First-principles data

We ran r²SCAN on HSE06 geometries on N in an interstitial position in monoclinic gallium(III) oxide (charge +2, spin 1/2, about C1 symmetry, nucleus: Ga with 6 O at 1.90 to 2.05 Å, 2.77 Å from the atom with the most spin) and found that its nuclear quadrupole coupling constant (NQCC) of gallium-69 is 7.43 MHz and its integrated spin magnetization in the atom's Voronoi volume is 0.015 electrons.

We ran r²SCAN on HSE06 geometries on a complex of F in an interstitial position and an Al-for-Ga substitution in IGZO in #10 (Ga and Zn ordered in rows, charge 0, spin 1/2, about C1 symmetry, nucleus: Ga with 5 O at 1.87 to 2.14 Å, 3.44 Å from the atom with the most spin) and found that its nuclear quadrupole coupling constant (NQCC) of gallium-69 is 6.23 MHz and its integrated spin magnetization in the atom's Voronoi volume is -0.001 electrons.

When a Ti-for-Ga substitution in gallium nitride (charge 0, spin 1/2, about Cs symmetry, nucleus: Ga with 4 N at 1.94 to 1.96 Å, 3.16 Å from the atom with the most spin, mean of 2 alike) is calculated with HSE06, the nuclear quadrupole coupling constant (NQCC) of gallium-69 is -2.91 MHz, the η is 0.24, the integrated spin magnetization in the atom's Voronoi volume is 0.005 electrons, the net s-electron spin within the atom's projector augmented-wave sphere is 0.003 electrons and the l = 1 component of the spin population in the atom's PAW sphere is 0.003 electrons.